PBE0@PBE gives the (110) tetragonal silver gallium disulfide surface (film thickness 6.0 Å) a CBM depth below vacuum of 3.39 eV. DFT (PBE) predicts that the (100) In$_3$P$_2$Sb surface (space group I$\bar{4}$m2) (film thickness 4.3 Å) has a CBM depth below vacuum of 3.48 eV. DFT (PBE) predicts that the (100) sodium magnesium trifluoride surface (space group Pnma) (film thickness 11.0 Å) has a CBM depth below vacuum of 1.87 eV. DFT (PBE) predicts that the (11-20) surface of Cs2PdC2 (space group P-3m1) (8.6 Å film) has a CBM depth below vacuum of 1.62 eV.